Computed values

HISS run on gallium(III) nitride (GaN), Sc-N pair (Sc_Ga–N_i), net spin 2 μB at charge +1 and 1 μB at charge 0 (remark: such values missed their lab check) finished: vertical emission energy for recombination of a conduction band electron with the defect in charge state +1 = 0.88 eV, vertical photoionization energy for electron emission from charge state 0 = 3.43 eV, vertical transition energy for radiative hole capture, initial charge state 0 = 0.63 eV, vertical photoionisation energy for hole release from charge state +1 = 3.18 eV
DD-r2SCAN run on monoclinic ZrO2 (space group P21/c), As on O's site, on the O site with 4 Zr neighbours at a mean 2.21 Å, net spin 0 μB at charge +5 and 1 μB at charge +4, in a metastable form at charge +5 (remark: it has rearranged away from the named sites; one charge is never the lowest (negative U); an unsure charge correction; the host also self-traps holes; such values missed their lab check) finished: vertical transition energy for radiative hole capture, initial charge state +4 = 0.38 eV, vertical photoionisation energy for hole release from charge state +5 = 4.89 eV